{"compound": "OH-terminated amorphous Al2O3 (7.2 OH nm⁻²)", "system": "reaction SiH2Cl2 → SiH2Cl* + Cl*, 1.11 nm² supercell, gas pressure 10 Pa", "method": "transition-state theory on ωB97M-V//r²SCAN+rVV10", "remark": "r2SCAN+rVV10 missed its lab check on sticking probabilities; includes a surface proton's move; one patch of a glass that a learned potential made; other bonds change too; the slab has a lower form; with estimated vibrations", "log10 of the forward rate constant from the adsorbed state (s⁻¹) at 250 °C": 8.2}
{"compound": "Sr-doped 180° (100) domain wall (Sr on the Hf site) in the polar orthorhombic Pca2_1 phase of Hf0.5Zr0.5O2", "system": "with the tetragonal pattern reversed and the polar layers in register, cations ordered in planes that alternate along c, charge -2, defect at (0, 0, 0) of the non-polar parent's cell, one defect per 51 Å² of wall, wall moving with oxygen crossing the cation plane", "method": "HSE06 on r²SCAN+rVV10 geometries", "remark": "not checked against measurements; uncorrected for its images' field, which can attract the wall", "domain-wall step barrier through the defect, easier direction [eV]": 0.086, "energy barrier for the domain wall to step through the defect in the harder direction [eV]": 0.364, "maximum cumulative energy rise as the domain wall passes the defect, easier direction [eV]": 0.469, "overall activation energy for the domain wall to cross the defect, harder direction [eV]": 0.498}
{"compound": "tetragonal Ni12P5", "system": "r2SCAN lattice parameters and atomic positions", "method": "HSE06 + Boltzmann transport with a constant mean free path", "remark": "not checked against measurements", "transverse orbital magnetoresistance Δρ/ρ at Bλ = 100 T nm (averaged over three axes) [%]": 2.6, "transverse orbital magnetoresistance Δρ/ρ at Bλ = 1000 T nm (averaged over three axes) [%]": 64, "orbital contribution to the longitudinal magnetoresistance at Bλ = 100 T nm, averaged over x, y and z [%]": 1.0, "orbital contribution to the longitudinal magnetoresistance at Bλ = 1000 T nm, averaged over x, y and z [%]": 17}
{"compound": "isolated neutral B–Sb diatomic system", "system": "lowest electronic state found, head-on collision, vs. center-of-mass energy", "method": "scalar-relativistic LDA", "remark": "not checked against measurements", "r_min at 1000 eV [Å]": 0.4017, "r_min at 3000 eV [Å]": 0.2541}
{"compound": "ZnInGaO4", "space_group": "R3m", "system": "As on In's site, ordered model, neutral", "method": "r2SCAN", "As displacement from the ideal lattice site [Å]": 0.19}
{"compound": "gaseous La(OH)2", "system": "name: dihydroxolanthanum", "method": "binary-encounter-Bethe (BEB) theory on Hartree-Fock orbitals with an ωB97M-V threshold", "remark": "not checked against measurements; Hartree-Fock's electronic state may differ from DFT's", "peak electron-impact total ionization cross section (TICS) [Å²]": 9.82, "electron kinetic energy at the ionisation cross-section peak (E_peak) [eV]": 66}
{"compound": "Mg-doped antipolar orthorhombic Pbca ZrO2 with 3.12% Mg on the cation sites and 1.56% charge-compensating O vacancies on the O sites", "system": "coherent with the (111) plane of the polar phase at -3% biaxial strain, in its own most stable orientation, one SQS supercell (Zr31MgO63)", "method": "r2SCAN", "remark": "not checked against measurements", "shortest edge length of the pseudo-cubic unit cell [Å]": 5.002, "median of the three pseudocubic lattice parameters [Å]": 5.061, "largest pseudocubic lattice parameter [Å]": 5.208}
{"compound": "gas-phase dissociative electron attachment e⁻ + SnCl4(NHMe2) → SnCl3(NHMe2) + Cl⁻", "method": "PBE0-D3(BJ)//ωB97X-D3(BJ)", "remark": "not checked against measurements", "0 K thermochemical threshold energy [eV]": -0.23}
{"compound": "dissociation of adsorbed H2 into 2 adsorbed H atoms on Ir(111) at a Zn precoverage of 15.5 nm⁻²", "system": "simulation cell of 1.03 nm² in the surface plane", "method": "harmonic transition-state theory on RPBE//rev-vdW-DF2", "remark": "only an estimate, as no saddle converged", "log10 of the forward rate coefficient in s⁻¹ at 200 °C": -7.2, "log10 of the forward rate coefficient in s⁻¹ at 300 °C": -4.3, "log10 of the forward rate coefficient in s⁻¹ at 400 °C": -2.2, "300 °C reverse rate constant per site at unit coverages, log10(k/s⁻¹)": 7.4, "log₁₀ of the surface reaction probability per collision from the gas phase at 300 °C": -15.9}
{"compound": "bare Mo(110) slab", "system": "GaCl3 adsorbed on a full inhibitor layer of (dimethylamino)trimethylsilane (bound by SiMe3(NMe2) → SiC5H14N* + ½ H2; 2.0 per nm²), lateral cell area: 1.54 nm²", "method": "r²SCAN+rVV10", "remark": "not checked against measurements", "molecular adsorption energy (negative if bound) [eV]": -2.13}
{"compound": "the gas-phase dissociation Ir(CO)(NH3) → Ir(NH3) + CO", "method": "ωB97M-V//ωB97X-D3(BJ)", "remark": "not checked against measurements", "BDE at 0 K [eV]": 3.25}
{"compound": "first transition state in the aqueous oxidation of the Ga-As bond of Ga(OH)2(H2O)-AsH2 (a cluster model of GaAs) by H2O2 with H3O⁺", "system": "3 further explicit waters, etchant at 1 mol/L, its parts already together, multistep oxidation; at this point: As-O forms, O-O breaks and H transfer", "method": "B3LYP-D4/C-PCM", "Ga–As(leaving group) distance [Å]": 2.415, "modulus of the imaginary frequency ωi [cm-1]": 550}